Relaxed structures from a DFT study of interstitial H in amorphous In-Nb oxide (In:Nb = 5:1)

They can include metastable forms and reference structures, such as a clean host or a free molecule. Learned potentials proposed many of the starting structures, and made any amorphous part.

A periodic cell (HIn50Nb10O100, charge -1), relaxed in r2SCAN:
161
Lattice="12.8532 0 0 0 12.8532 0 0 0 12.8532" pbc="T T T"
In 12.721 8.162 0.011
O 2.031 8.355 0.004
O 7.707 0.487 0.066
O 4.043 0.78 0.142
In 8.944 11.732 0.058
O 9.354 5.847 0.152
O 10.978 11.506 0.207
In 4.066 5.67 0.378
O 7.863 3.406 0.691
O 1.947 5.282 0.688
O 10.513 8.504 0.753
O 6.299 5.73 1.127
O 12.105 6.436 1.12
O 4.224 3.47 1.376
O 6.038 8.682 1.4
O 10.713 1.743 1.46
Nb 10.168 6.621 1.545
O 3.078 10.272 1.5
O 1.504 0.652 1.646
O 0.451 3.074 1.723
O 0.188 9.448 1.858
In 11.033 10.413 1.948
In 6.209 3.834 2.042
In 2.654 8.116 1.996
In 5.062 10.469 1.969
In 1.332 11.381 2.033
O 9.034 11.144 2.106
O 6.034 12.361 2.206
In 9.205 2.869 2.25
In 0.615 5.158 2.303
In 2.472 2.479 2.366
O 10.239 4.809 2.437
O 4.103 6.596 2.362
O 8.681 7.323 2.627
In 6.414 7.126 2.741
In 12.363 1.305 2.762
O 12.312 11.979 2.916
O 1.302 6.995 3.106
O 7.232 2.33 3.16
H 5.996 10.164 3.478
In 7.601 11.2 3.509
O 11.219 6.887 3.613
In 5.669 0.943 3.74
O 3.618 1.283 3.704
In 12.765 8.352 3.715
O 2.342 4.192 3.818
O 6.086 4.941 3.825
O 3.336 9.031 3.778
O 11.062 9.696 3.925
O 2.328 11.716 3.919
O 1.079 1.803 4.197
O 12.505 4.444 4.219
In 3.996 5.467 4.184
O 9.493 3.423 4.289
Nb 10.665 5.056 4.391
O 11.087 0.985 4.482
In 9.64 8.223 4.454
O 7.891 9.347 4.642
O 5.703 7.554 4.777
In 11.543 11.78 4.932
Nb 2.305 0.31 4.968
O 6.811 12.448 5.014
In 7.444 3.328 5.136
O 9.344 6.238 5.176
O 0.624 9.361 5.35
Nb 1.193 3.432 5.434
O 5.713 2.2 5.484
O 3.003 6.887 5.541
Nb 3.78 8.611 5.468
O 5.179 10.082 5.513
O 9.551 11.488 5.625
O 0.641 12.598 5.851
In 10.636 2.268 6.051
Nb 6.766 8.997 6.131
O 2.646 2.584 6.189
O 4.498 4.909 6.249
O 10.796 4.468 6.277
O 3.522 12.818 6.372
O 8.604 2.083 6.509
O 10.271 8.457 6.5
In 8.341 0.046 6.561
O 12.702 2.618 6.605
In 5.343 11.825 6.584
O 7.632 4.656 6.686
O 1.143 4.922 6.66
In 6.154 6.079 6.763
O 2.798 9.429 6.901
In 4.607 2.878 7.072
O 7.681 7.606 7.07
O 5.129 8.09 7.103
Nb 0.833 9.928 7.087
O 11.929 10.951 7.074
In 9.836 6.512 7.215
O 7.147 10.373 7.293
In 2.842 5.791 7.388
In 9.912 10.232 7.436
O 6.526 0.244 7.683
In 12.743 0.139 7.827
O 10.8 0.951 7.81
In 12.186 4.322 7.995
O 1.521 11.408 8.24
O 11.648 6.314 8.282
O 0.418 8.66 8.27
O 4.356 11.178 8.383
O 9.01 11.926 8.368
In 8.274 3.765 8.525
O 1.613 1.03 8.644
O 6.236 2.969 8.571
O 3.57 4.048 8.589
In 4.305 9.038 8.814
O 4.252 1.2 8.879
O 8.9 5.886 8.942
O 6.152 6.019 8.881
Nb 3.03 12.44 8.915
O 10.4 3.613 8.956
O 3.364 7.002 8.962
Nb 6.239 1.159 9.32
In 7.581 7.497 9.351
O 9.11 9.159 9.358
O 8.212 1.505 9.478
In 2.152 2.813 9.463
Nb 10.015 0.445 9.636
O 0.645 4.159 9.599
In 12.121 7.735 9.716
O 11.747 12.373 9.678
In 7.697 10.754 9.792
O 6.188 9.123 9.878
In 4.632 5.353 9.992
O 2.948 9.385 10.339
O 6.384 12.302 10.337
In 10.281 4.997 10.567
O 2.948 12.249 10.72
O 8.336 4.069 10.841
O 9.322 11.978 10.781
O 10.642 6.997 10.956
In 2.603 7.424 10.982
O 0.562 6.899 11.134
O 10.157 1.612 11.218
O 6.016 1.815 11.234
O 2.932 5.305 11.18
O 11.915 9.394 11.216
O 2.418 2.562 11.516
O 7.672 7.314 11.481
In 12.309 11.538 11.508
In 9.602 8.649 11.593
In 0.925 4.828 11.702
O 0.042 0.796 11.804
In 8.144 2.179 11.768
O 5.415 4.504 11.779
O 11.785 4.189 11.9
O 4.597 7.292 11.883
O 8.028 10.016 11.993
In 6.17 8.735 12.137
In 4.383 2.708 12.206
In 2.998 10.313 12.168
In 7.409 5.343 12.26
In 1.993 0.602 12.406
In 5.792 12.664 12.444
In 11.719 2.256 12.549
O 5.096 10.668 12.574
O 1.25 11.359 12.645

A periodic cell (HIn50Nb10O100, charge -1), relaxed in HSE06:
161
Lattice="12.8532 0 0 0 12.8532 0 0 0 12.8532" pbc="T T T"
O 7.639 0.429 0.006
In 12.718 8.166 0.041
O 2.027 8.358 0.015
O 4.061 0.751 0.083
In 8.901 11.699 0.054
O 9.313 5.878 0.214
O 10.935 11.504 0.208
In 4.047 5.652 0.374
O 7.849 3.377 0.694
O 1.932 5.269 0.673
O 10.48 8.506 0.766
O 6.286 5.715 1.118
O 12.081 6.453 1.125
O 4.228 3.443 1.367
O 5.997 8.664 1.366
O 10.729 1.811 1.464
O 3.075 10.282 1.505
O 1.528 0.67 1.631
Nb 10.148 6.653 1.577
O 0.489 3.098 1.791
O 0.161 9.484 1.855
In 5.066 10.482 1.924
In 2.665 8.129 2.001
In 11.011 10.444 1.962
In 1.325 11.409 2.02
In 6.195 3.84 2.054
O 9.005 11.15 2.106
In 9.213 2.923 2.251
In 0.604 5.181 2.293
O 4.081 6.598 2.342
O 6.016 12.339 2.304
In 2.48 2.49 2.397
O 10.238 4.846 2.46
In 6.394 7.126 2.722
O 8.666 7.335 2.659
In 12.378 1.349 2.762
O 12.307 12.017 2.901
O 1.279 7.026 3.067
O 7.223 2.362 3.175
H 6.011 10.062 3.42
In 7.544 11.181 3.482
O 11.207 6.912 3.614
O 3.621 1.285 3.719
In 12.756 8.373 3.709
In 5.672 0.948 3.778
O 2.361 4.207 3.85
O 6.051 4.995 3.792
O 3.291 9.035 3.802
O 11.065 9.714 3.921
O 2.272 11.749 3.917
O 1.096 1.825 4.215
O 12.509 4.495 4.233
In 4 5.482 4.182
O 9.502 3.454 4.283
Nb 10.678 5.069 4.404
O 11.121 1.023 4.479
In 9.649 8.244 4.475
O 7.918 9.385 4.683
O 5.705 7.612 4.758
In 11.584 11.831 4.928
Nb 2.292 0.322 4.968
O 6.836 12.429 5.021
In 7.49 3.284 5.161
O 9.396 6.26 5.211
Nb 1.215 3.458 5.444
O 0.577 9.284 5.414
O 5.727 2.216 5.493
O 3.044 6.888 5.532
Nb 3.807 8.611 5.454
O 5.185 10.081 5.51
O 9.644 11.512 5.672
O 0.631 12.637 5.863
In 10.679 2.261 6.073
Nb 6.768 8.995 6.129
O 2.648 2.606 6.199
O 10.8 4.46 6.273
O 4.523 4.923 6.26
O 3.534 12.809 6.324
In 8.354 0.015 6.541
O 8.654 2.031 6.469
O 10.258 8.476 6.522
O 12.722 2.676 6.599
In 5.341 11.813 6.587
O 7.627 4.628 6.687
O 1.18 4.939 6.662
In 6.172 6.068 6.793
O 2.8 9.396 6.881
In 4.61 2.897 7.062
O 7.665 7.599 7.057
O 5.137 8.09 7.102
Nb 0.853 9.885 7.113
O 11.984 10.94 7.116
In 9.861 6.541 7.235
O 7.121 10.353 7.3
In 2.875 5.803 7.378
In 9.971 10.253 7.44
O 6.543 0.239 7.648
In 12.762 0.082 7.874
O 10.852 0.958 7.859
In 12.188 4.345 7.99
O 1.556 11.398 8.217
O 11.661 6.331 8.29
O 0.434 8.667 8.329
O 4.341 11.164 8.368
O 9.027 11.916 8.36
O 6.261 2.956 8.54
In 8.278 3.803 8.541
O 3.578 4.04 8.595
O 1.626 1.018 8.655
O 4.285 1.165 8.835
In 4.31 9.03 8.81
O 8.894 5.902 8.93
O 6.15 6.007 8.899
Nb 3.047 12.44 8.906
O 10.393 3.656 8.951
O 3.368 6.996 8.963
Nb 6.27 1.163 9.261
In 2.143 2.818 9.448
In 7.574 7.495 9.35
O 9.102 9.144 9.373
O 8.221 1.489 9.453
Nb 10.004 0.411 9.636
O 0.626 4.138 9.601
In 12.122 7.73 9.749
O 11.728 12.348 9.72
In 7.703 10.727 9.774
O 6.184 9.105 9.88
In 4.617 5.362 10.005
O 6.382 12.282 10.25
O 2.979 9.361 10.358
In 10.279 4.988 10.575
O 2.957 12.24 10.692
O 9.297 11.968 10.772
O 8.342 4.062 10.86
O 10.626 6.98 10.956
In 2.596 7.418 10.989
O 10.114 1.593 11.205
O 6.011 1.806 11.171
O 2.909 5.304 11.167
O 0.56 6.9 11.153
O 11.922 9.376 11.254
O 2.447 2.534 11.482
O 7.653 7.29 11.474
In 12.291 11.524 11.543
In 9.573 8.608 11.613
In 0.909 4.836 11.693
O 0.029 0.784 11.838
In 8.111 2.156 11.767
O 5.398 4.488 11.776
O 11.783 4.166 11.894
O 4.586 7.256 11.871
O 8.015 9.988 11.985
In 6.15 8.705 12.118
In 4.394 2.686 12.196
In 2.978 10.299 12.173
In 7.402 5.329 12.268
In 5.751 12.633 12.278
In 1.993 0.61 12.396
In 11.668 2.231 12.505
O 5.079 10.657 12.55
O 1.257 11.372 12.636

A periodic cell (HIn50Nb10O100, charge -1), relaxed in r2SCAN:
161
Lattice="12.8532 0 0 0 12.8532 0 0 0 12.8532" pbc="T T T"
O 1.975 8.328 0.046
In 8.893 11.639 0.006
O 7.601 0.355 0.093
O 9.396 5.766 0.086
O 10.935 11.595 0.13
O 4.087 0.757 0.216
In 4.038 5.607 0.43
O 1.922 5.28 0.679
O 10.448 8.466 0.726
O 7.835 3.319 0.752
O 12.15 6.441 1.017
O 6.313 5.664 1.21
O 10.699 1.758 1.446
O 4.219 3.465 1.388
Nb 10.223 6.577 1.482
O 1.499 0.698 1.649
O 6.064 8.715 1.645
O 2.998 10.225 1.585
O 0.45 3.118 1.744
O 0.093 9.53 1.789
In 11.025 10.502 1.901
In 2.729 8.082 2.023
O 9.014 11.043 2.011
In 6.192 3.769 2.125
In 1.308 11.424 2.066
In 4.965 10.369 2.229
In 9.227 2.895 2.298
In 0.614 5.196 2.299
In 2.47 2.51 2.383
O 10.397 4.78 2.38
O 4.126 6.529 2.425
O 8.69 7.167 2.6
O 6.054 12.041 2.626
In 12.379 1.395 2.764
In 6.476 7.066 2.848
O 12.28 12.06 2.915
O 1.314 7.044 3.103
O 7.214 2.257 3.224
O 11.214 6.926 3.457
In 12.727 8.403 3.601
O 3.656 1.338 3.706
O 3.883 9.038 3.661
In 7.869 11.377 3.659
O 2.328 4.235 3.832
In 5.661 0.916 3.909
O 6.103 4.897 3.908
O 11.047 9.726 3.913
O 2.341 11.764 3.922
O 1.122 1.869 4.185
O 12.494 4.512 4.236
In 3.992 5.438 4.235
O 9.352 3.666 4.254
In 9.52 8.369 4.267
O 7.659 9.363 4.275
Nb 10.696 5.161 4.352
O 11.184 1.193 4.512
In 11.503 11.881 4.908
Nb 2.348 0.354 4.998
O 5.973 7.475 4.959
O 9.419 11.967 4.985
In 7.421 3.421 5.189
O 0.764 9.376 5.159
O 6.786 12.507 5.163
O 9.605 6.535 5.273
Nb 1.192 3.447 5.45
O 5.527 10.101 5.422
O 3.188 7.004 5.524
Nb 4.135 8.666 5.468
O 5.727 2.276 5.575
O 0.699 12.751 5.876
In 10.675 2.354 6.14
O 2.627 2.561 6.197
O 10.752 4.506 6.229
Nb 7.198 9.061 6.219
O 4.486 4.917 6.301
O 9.152 9.276 6.282
O 3.626 12.811 6.327
In 8.42 0.18 6.442
O 8.629 2.21 6.555
O 1.173 5.01 6.614
O 12.716 2.747 6.665
O 2.987 9.579 6.703
In 5.41 11.744 6.673
O 7.751 4.761 6.77
In 6.139 6.129 6.764
O 12.033 10.921 6.839
Nb 1.001 9.899 6.9
In 4.545 2.881 7.117
O 5.29 8.248 7.159
In 9.545 6.165 7.3
O 7.723 7.479 7.252
In 2.834 5.889 7.361
O 7.043 10.385 7.575
O 6.662 0.201 7.738
In 12.717 0.031 7.84
O 10.779 0.926 7.809
H 8.351 11.21 7.926
In 12.194 4.508 7.975
O 0.677 8.52 7.973
In 10.391 9.751 7.975
O 9.197 11.738 8.008
O 11.467 6.448 8.137
O 1.527 11.363 8.225
O 4.336 11.174 8.424
O 6.206 2.957 8.604
In 8.253 3.671 8.644
O 3.455 4.006 8.585
O 1.571 0.998 8.668
O 4.267 1.159 8.826
In 4.256 9.043 8.828
O 10.409 3.722 8.921
O 6.031 5.929 8.873
Nb 2.994 12.421 8.935
O 3.378 7.022 8.964
O 8.769 5.808 9.195
Nb 6.2 1.13 9.292
O 8.231 1.46 9.447
In 2.015 2.806 9.495
In 7.381 7.389 9.476
In 12.028 7.976 9.549
Nb 9.948 0.358 9.632
O 0.593 4.234 9.607
O 8.812 9.021 9.621
O 11.668 12.286 9.662
In 4.538 5.218 9.969
In 7.407 10.544 9.982
O 5.967 8.97 10.086
O 6.256 12.239 10.313
O 2.897 9.402 10.366
In 10.263 5.034 10.636
O 9.082 11.873 10.602
O 2.964 12.265 10.739
O 8.366 3.916 10.938
O 0.528 6.976 10.968
O 10.72 7.048 10.964
In 2.584 7.436 10.995
O 10.152 1.439 11.222
O 6.044 1.769 11.223
O 2.892 5.324 11.189
O 12.105 9.493 11.213
O 2.501 2.505 11.489
In 12.367 11.556 11.514
O 7.523 7.21 11.635
O 0.086 0.821 11.723
In 0.833 4.969 11.688
In 9.384 8.44 11.672
In 8.131 2.054 11.846
O 5.386 4.494 11.79
O 11.765 4.151 11.902
O 7.88 9.942 12.107
In 4.431 2.663 12.231
O 4.451 7.354 12.159
In 2.951 10.243 12.244
In 7.403 5.21 12.337
In 2.024 0.612 12.425
In 6.07 8.666 12.366
In 5.701 12.553 12.353
In 11.715 2.214 12.526
O 5.023 10.606 12.708
O 1.29 11.421 12.697
In 12.688 8.195 12.764

A periodic cell (HIn50Nb10O100, charge -1), relaxed in HSE06:
161
Lattice="12.8532 0 0 0 12.8532 0 0 0 12.8532" pbc="T T T"
O 7.58 0.316 0.034
O 9.355 5.798 0.148
O 1.983 8.324 0.066
O 10.904 11.57 0.111
O 4.094 0.738 0.171
In 4.01 5.592 0.427
O 7.825 3.293 0.749
O 1.897 5.274 0.651
O 10.41 8.46 0.716
O 12.131 6.472 1.022
O 6.314 5.646 1.217
O 4.217 3.448 1.377
O 10.73 1.821 1.452
Nb 10.209 6.613 1.505
O 1.511 0.717 1.645
O 6.044 8.695 1.636
O 2.99 10.224 1.609
O 0.496 3.146 1.821
O 0.065 9.561 1.785
In 11.012 10.542 1.911
In 2.741 8.089 2.043
O 9.005 11.076 2.009
In 6.178 3.765 2.129
In 1.304 11.449 2.064
In 4.968 10.362 2.212
In 9.243 2.957 2.272
In 0.6 5.221 2.28
In 2.48 2.519 2.414
O 10.418 4.814 2.386
O 4.104 6.516 2.409
O 8.687 7.176 2.639
O 6.042 12.015 2.664
In 12.396 1.43 2.776
In 6.481 7.056 2.843
O 12.275 12.088 2.915
O 1.292 7.069 3.071
O 7.195 2.27 3.221
O 11.201 6.943 3.454
In 12.706 8.418 3.581
O 3.666 1.335 3.712
O 3.915 9.037 3.672
In 7.866 11.375 3.663
In 5.663 0.92 3.923
O 2.356 4.246 3.877
O 6.088 4.905 3.896
O 11.024 9.736 3.895
O 2.292 11.792 3.928
O 1.143 1.887 4.209
O 9.341 3.71 4.222
In 4.011 5.453 4.237
O 12.495 4.558 4.25
In 9.521 8.377 4.298
O 7.674 9.383 4.316
Nb 10.71 5.174 4.353
O 11.219 1.208 4.53
In 11.496 11.909 4.904
Nb 2.342 0.364 5.005
O 5.989 7.48 4.96
O 9.419 11.999 4.963
In 7.445 3.414 5.181
O 0.704 9.325 5.187
O 6.78 12.505 5.165
O 9.674 6.557 5.305
Nb 1.23 3.469 5.458
O 3.225 7.008 5.519
Nb 4.159 8.668 5.47
O 5.541 10.093 5.457
O 5.749 2.289 5.581
O 0.727 12.797 5.908
In 10.714 2.346 6.167
O 2.639 2.583 6.213
O 10.745 4.495 6.215
Nb 7.204 9.067 6.243
O 4.505 4.929 6.309
O 9.148 9.281 6.305
O 3.645 12.808 6.287
In 8.407 0.186 6.419
O 8.666 2.196 6.522
O 1.211 5.019 6.622
O 2.964 9.568 6.644
O 12.738 2.798 6.661
In 5.407 11.742 6.681
O 7.748 4.746 6.765
In 6.155 6.13 6.759
O 12.049 10.948 6.812
Nb 0.996 9.896 6.888
In 4.569 2.902 7.111
O 7.723 7.476 7.245
O 5.288 8.253 7.163
In 9.553 6.136 7.307
In 2.869 5.899 7.351
O 7.06 10.375 7.592
O 6.671 0.186 7.733
O 10.823 0.936 7.842
In 12.734 0.012 7.863
H 8.379 11.24 7.937
In 12.209 4.516 7.968
O 0.653 8.564 7.984
In 10.407 9.743 7.971
O 9.216 11.771 7.983
O 11.461 6.431 8.167
O 1.535 11.362 8.207
O 4.312 11.151 8.407
O 6.23 2.925 8.588
In 8.258 3.654 8.64
O 3.483 3.994 8.595
O 1.589 0.992 8.68
O 4.295 1.117 8.814
In 4.262 9.031 8.843
O 10.403 3.741 8.899
O 6.001 5.943 8.867
Nb 2.995 12.413 8.928
O 3.359 7.03 8.96
O 8.743 5.784 9.18
Nb 6.209 1.111 9.274
O 8.237 1.444 9.434
In 2.03 2.807 9.482
In 7.373 7.37 9.47
Nb 9.944 0.326 9.62
O 0.586 4.2 9.605
In 12.008 7.983 9.57
O 8.79 8.986 9.646
O 11.663 12.286 9.689
In 4.529 5.231 9.981
In 7.402 10.514 9.983
O 5.964 8.954 10.09
O 6.26 12.222 10.286
O 2.926 9.381 10.396
In 10.258 5.027 10.609
O 9.08 11.847 10.564
O 2.948 12.255 10.71
O 8.377 3.912 10.956
O 0.518 6.976 10.977
O 10.69 7.032 10.958
In 2.569 7.431 11.003
O 10.117 1.411 11.211
O 6.042 1.763 11.19
O 2.871 5.325 11.168
O 12.177 9.488 11.227
O 2.523 2.479 11.463
In 12.365 11.546 11.532
O 7.489 7.181 11.629
In 0.814 4.971 11.665
In 9.334 8.383 11.687
O 0.072 0.805 11.764
In 8.109 2.039 11.83
O 5.368 4.483 11.792
O 11.754 4.133 11.881
O 4.442 7.319 12.148
O 7.862 9.918 12.106
In 4.436 2.646 12.22
In 7.395 5.191 12.348
In 2.933 10.226 12.265
In 5.683 12.528 12.302
In 2.022 0.62 12.424
In 6.043 8.642 12.359
In 11.66 2.193 12.475
O 5.005 10.592 12.706
O 1.304 11.434 12.703
In 12.698 8.202 12.782
In 8.869 11.607 12.848
